First-principles data

Q³ α-cristobalite SiO2(101) surface (4.9 SiOH nm⁻²), band of the bend of OH bonded to Si (mixed with the Si-O stretch of OH bonded to Si; motion of the slab's own bonds; the higher in wavenumber of 2 such; 2 modes per cell) at the reacting site before the step O-SiMe3* + HfCl4 → O-HfCl3* + SiMe3Cl (earlier: SiMe3(NMe2) binds at O-H and loses NMe2 as HNMe2), supercell cross-section 1.6 nm² by PBEsol (remark: not checked against measurements; rough, from few k-points) => per-cell infrared absorption intensity summed over x and y in the surface plane 230 km/mol